Simulation summary

Within HSE06, a near-interface Si dangling bond with three Si back-bonds at HfO₂/Si(001) (0.7 Å into the Si from interface 2, the lower (001) face of Si against HfO2, total charge 0, reaction: Si-H + NH3 → Si-NH2 + H2) (remark: one path at one site in one model; an end point may not be fully relaxed; more than one step, with one saddle converged; not checked against measurements) is found to have a transition-state energy relative to the isolated neutral passivated site and gas-phase NH₃ of 0.80 eV.